DFT results

Br6Li2Re in P-31m, isolated sheet, number of layers: 2 by r²SCAN+rVV10 (remark: not the ground state) => energy of cleavage 0.20 J/m²